At the MACE-MPA-0+D3(BJ) (machine-learned potential) level, V_P^{0} (site 1 of 2) in Cd2O7P2 (P-1) (44-site supercell, all Δμ = 0 relative to the elemental phases) shows an energy of formation of 10.9 eV.

At the PET-OMat-S (machine-learned potential) level, V_K^{0} in KO3Ta (R-3) (40-site supercell, all Δμ = 0 relative to the elemental phases) shows an energy of formation of 3.1 eV.

According to r²SCAN, V_Ni^{0} (6-fold site) in AgNi5Te8 (I-4m2) (28-site supercell, all Δμ = 0 relative to the elemental phases) has an energy of formation of 1.4 eV.

At the DFT-LDA level, a neutral Zn vacancy (site 2 of 3) in Mg3Cd2Zn3O8 (Cm) (32-atom cell, from the pure elements) (remark: doubtful: it includes the strain energy of another functional's geometry) shows an energy of formation of 5.8 eV.

At the HSE level, V_Zr^{0} in ordered PbZr0.5Ti0.5O3 (Cm) (40-site supercell, all Δμ = 0 relative to the elemental phases) shows an energy of formation of 14.6 eV.

At the r²SCAN+D3(BJ) level, V_Ga^{0} (site 1 of 3) in As3Ga5N2 (C2) (30-site supercell, all Δμ = 0 relative to the elemental phases) (remark: doubtful: it includes the strain energy of another functional's geometry) shows an energy of formation of 3.6 eV.

According to r²SCAN, a neutral Au vacancy (11-fold site) in Au7Ag2In2 (C2/m) (33-atom cell, from the pure elements) has an energy of formation of 0.5 eV.

At the HSE level, Ti_Nb^{0} in HfN4NbTi2 (P4mm) (32-site supercell, all Δμ = 0 relative to the elemental phases) (remark: doubtful: it includes the strain energy of another functional's geometry) shows an energy of formation of -1.5 eV.

At the r²SCAN level, V_Ba^{0} in BaCr2O8Zn (R-3) (48-site supercell, all Δμ = 0 relative to the elemental phases) shows an energy of formation of 11.6 eV.

According to GGA-PBEsol, a neutral N vacancy (site 1 of 2) in B5N2PAs2 (Cm) (30-atom cell, from the pure elements) has an energy of formation of 4.3 eV.

At the GGA-PBEsol level, V_O^{0} in Ba2InO6Pt (Fm-3m) (30-site supercell, all Δμ = 0 relative to the elemental phases) shows an energy of formation of 2.4 eV.

At the r²SCAN level, V_As^{0} (site 5 of 8) in ordered Ga0.375Al0.625As (Pm) (64-site supercell, all Δμ = 0 relative to the elemental phases) shows an energy of formation of 4.5 eV.

According to GGA-PBEsol, V_Ti^{0} (next to 4 C and 2 O) in C5O3Ti8 (R-3m) (32-site supercell, all Δμ = 0 relative to the elemental phases) has an energy of formation of 5.3 eV.

At the GGA-PBEsol level, a neutral In vacancy (site 4 of 4) in In7P3As4 (Imm2) (28-atom cell, from the pure elements) shows an energy of formation of 3.6 eV.

According to r²SCAN, a neutral O interstitial in γ-VH2 (Fm-3m) (24-atom cell, V-rich) (remark: doubtful) has an energy of formation of -1.9 eV.

According to HSE, Au_Ni^{0} in AuInNiRh (F-43m) (32-site supercell, all Δμ = 0 relative to the elemental phases) (remark: doubtful: it includes the strain energy of another functional's geometry) has an energy of formation of 0.1 eV.

At the PET-OMat-S (machine-learned potential) level, Sn_i^{0} in Pt9SbSn2 (P4/mmm) (24-site supercell, all Δμ = 0 relative to the elemental phases) shows an energy of formation of 7.0 eV.

According to r²SCAN+D3(BJ)-ATM, a neutral Sr interstitial in NaSr4B3N6 (Im-3m) (28-atom cell, from the pure elements) has an energy of formation of 5.8 eV.

At the r²SCAN level, a neutral O interstitial in Li4ZnN2 (R-3m) (28-atom cell, from the pure elements) shows an energy of formation of -0.7 eV.

According to r²SCAN, a neutral Ga-on-In antisite (next to 3 As and 1 P) in In3Ga4PAs6 (P1) (28-atom cell, from the pure elements) has an energy of formation of -0.2 eV.

At the PET-MAD-S 1.6 (machine-learned potential) level, V_Al^{0} in Ag4AlSc5 (P4/mmm) (40-site supercell, all Δμ = 0 relative to the elemental phases) shows an energy of formation of 1.6 eV.

At the r²SCAN level, a neutral N-on-Al antisite in AlBN2 (P3m1) (36-atom cell, from the pure elements) shows an energy of formation of 7.4 eV.

At the DFT-LDA level, V_N^{0} (site 1 of 3) in Ca2N4SrW (Pmn2_1) (32-site supercell, all Δμ = 0 relative to the elemental phases) (remark: doubtful: it includes the strain energy of another functional's geometry) shows an energy of formation of 4.0 eV.

At the HSE level, V_Hf^{0} (6-fold site) in AlC2Hf3 MAX phase (36-site supercell, all Δμ = 0 relative to the elemental phases) (remark: doubtful: it includes the strain energy of another functional's geometry) shows an energy of formation of 8.1 eV.